1. CsCdN<sub>3</sub>O<sub>6</sub> (R3): HSE06@PBE theoretical band gap 4.12 eV
2. Si<sub>3</sub>GeO<sub>8</sub> (I-42m): TASK theoretical band gap 5.74 eV
3. molybdenum tetraboride (Immm): DFT-HSE06 theoretical band gap 0.00 eV
4. SnPb<sub>2</sub>TeO<sub>4</sub>Br<sub>2</sub> (Amm2), (100) in-plane biaxial strain of +1.2%: DFT (LDA) theoretical band gap 1.34 eV